DFT results

We ran r2SCAN+rVV10 on the 119Sn nuclear gamma resonance (NGR) spectrum of ordered Sn₀.₈Ge₀.₂Te (I4) and found that its δ(Sn) relative to CaSnO₃ or SnO₂ is 3.46 mm/s, its Sn Mössbauer ΔE_Q is 0.12 mm/s, its EFG V_zz (Sn) is -1.40 ×10²¹ V/m² and its (V_xx − V_yy)/V_zz at the Sn site is 0.55.
We ran r2SCAN on B1 Fe1 Ni1 (Ima2) and found that its heat of formation is -0.21 eV per atom.
We ran r2SCAN on Ni5 Sc6 (Immm) and found that its scandium 3d occupation number per atom is 1.9, its normalized first moment of the occupied Sc 3d projected density of states about E_F is -2.05 eV, its nickel 3d occupation number per atom is 8.9 and its normalized first moment of the occupied Ni 3d projected density of states about E_F is -2.24 eV.
When MnSb4Se7 (Cm) is calculated with r2SCAN+rVV10, the shortest Mn–Se distance is 2.60 Å and the shortest Sb–Se distance is 2.63 Å.